DFT results

compound; method; W-F distance in the transition state (breaking bond) [Å]; magnitude of the transition state's imaginary frequency (rigid slab) [cm-1]; net Bader charge on the adsorbate in the transition state [e]; zero-point correction to the forward barrier [eV]
cleavage of fluorine from surface-bound WO2F, with WO2 and F both staying adsorbed, on tetragonal WSi2(112) terminated by silicon; rev-vdW-DF2; 2.04; 40; -1.88; -0.01